Computed values

Crystal  Space group  Method  Remark  Result
CsRbInBiI6  R3  DFT-PBEsol  -  isotropic aggregate V_S 0.970 km/s; Θ_D (elastic) 89.98 K
Ga3Y2LaIn3  No. 38  DFT-HSE06  doubtful: it includes the strain energy of another functional's geometry  enthalpy of formation -0.62 eV atom⁻¹